DFT results

crystal & space group & case & functional & remark & result \\
\hline
N-for-O substitution in amorphous Ga-Zn oxide with 1 Ga to every 1 Zn & - & at the oxygen site bound to gallium at 1.84 and 1.89 Å and to zinc at 1.91 Å before defect formation & HISS & a learned potential made the glass; not checked against measurements, and a related check on crystals missed; a single hole may be bound too weakly; one site in one model & correlation energy U 0.68 eV \\
polar orthorhombic (Pca21) ZrO2 with La on 6.25% of the cation sites and Nb on 6.25% of the cation sites & - & stress-free, one quasi-random Zr28La2Nb2O64 cell & r2SCAN+rVV10 & - & mean static dielectric constant at fixed strain 27.7; static relative permittivity εr along the long axis a at constant strain 23.1; εb at fixed strain (static) 29.8; clamped static relative permittivity along the polar axis c 30.2 \\
dissociation of adsorbed NH2NH into adsorbed NHNH and H on Ru(0001) & - & - & harmonic transition-state theory on rev-vdW-DF2 & this method missed its lab check on barriers & log10 kf(200 °C) in s⁻¹ 3.0; log10 kf(300 °C) in s⁻¹ 4.9; log10 kf(400 °C) in s⁻¹ 6.2; log₁₀(k_−1/s⁻¹), reverse step, per site with θ = 1 for each reacting adsorbate, T = 300 °C 3.0 \\
β-ZrF4(100) & - & reaction Zr(NH2)2* + 2 F* → Zr vacancy + ZrF2(NH2)2(g) at a top Zr atom (originally bonded to 6 F), 1.54 nm² cell & HSE06-D3(BJ)//r2SCAN+rVV10 & not checked against measurements; a state may be metastable & E_des(etch product) 3.89 eV \\
Nb2B3 & Cmcm & averaged over orientations, single crystal with fully diffuse surfaces & RPBE + a Boltzmann size-effect model & not checked against measurements; its bulk resistivity comes from a calculation that missed its lab check & film resistivity ρ at t = 5 nm, T = 295 K 24.0 μΩ·cm; film resistivity ρ at t = 10 nm, T = 295 K 18.5 μΩ·cm; film resistivity ρ at t = 20 nm, T = 295 K 15.5 μΩ·cm; film resistivity ρ at t = 50 nm, T = 295 K 13.8 μΩ·cm \\
one Ca atom on free-standing monolayer 1H-MoS2 with two S vacancies, one in each face and as close as they can be & - & - & rev-vdW-DF2 on r2SCAN+rVV10 geometries & the same calculation in r2SCAN+rVV10 missed its lab check & depth of the deepest binding site below the free-atom energy (positive if bound) 3.39 eV; energy of the transition state for crossing the sheet, with the free atom as zero 2.40 eV; ΔE at the most stable site, relative to an adatom on the defect-free sheet -2.04 eV; energy difference between the penetration transition state and an adatom on the pristine sheet, positive if the transition state is higher 3.75 eV \\
chlorine–tellurium neutral-atom pair in isolation & - & lowest state identified, atoms colliding head-on, vs. initial relative kinetic energy & scalar-relativistic MP2 & not checked against measurements & minimum interatomic separation R_min in a collision at 1000 eV 0.590 angstrom \\
amorphous In-Ga-Zn oxide (In:Ga:Zn = 3:2:1) & - & O atom (bonded to 2 In, 1 Ga and 1 Zn; 2.83 Å from the defect) at an O vacancy holding two H (charge +2; as one H on metal and a hydroxyl; the missing O was bonded to 2 In and 1 Zn; nearest metals In at 1.9 Å, Zn at 2.3 Å, In at 2.6 Å, Ga at 2.9 Å and Ga at 3.3 Å) & DFT (r2SCAN) & such values missed their lab check; a learned potential made the glass & C_Q(¹⁷O) 2.19 MHz; quadrupolar asymmetry parameter ηQ 0.60 \\
bare TiN(100) & - & tetrakis(dimethylamido)zirconium adsorbed on a full inhibitor layer of aniline (bound by aniline → C6H6N* + ½ H2; 4.5 per nm²), less one molecule per cell,, 1.78 nm² cell, gas at 10 Pa & transition-state theory on rev-vdW-DF2//r2SCAN+rVV10 & not checked against measurements; with estimated vibrations & common logarithm of the fraction of sites occupied by the intact molecule at equilibrium at 250 °C, disregarding reactions -9.6 \\
D022 Pd3Nb & I4/mmm, tetragonal & single-crystalline, (100) top surface, in-plane current with I ⟂ [010], specularity parameter p = 0 at all surfaces & r2SCAN + a Boltzmann size-effect model & not checked against measurements; its bulk resistivity comes from a calculation that missed its lab check & resistivity of a 5 nm wide square wire at 295 K 70.8 μΩ·cm; resistivity of a 10 nm wide square wire at 295 K 45.1 μΩ·cm; resistivity of a 20 nm wide square wire at 295 K 31.9 μΩ·cm \\
Si vacancy with added 2 H near the interface of SiO2 on the polar faces of 4H-SiC & - & at a depth of 3.2 Å in 4H-SiC, measured from interface 1 between its Si face (0001) and SiO2 & hybrid DFT (HSE06) & one site in one model & net spin moment of the cell at charge -2 0.00 μB \\
gaseous TiI2⁻ & - & quartet, anion of: titanium diiodide & PBE0-D3(BJ)//ωB97X-D3(BJ) & a ground state's spin is unsure & relative electronic energy of the doublet state (quartet = 0) 0.39 eV \\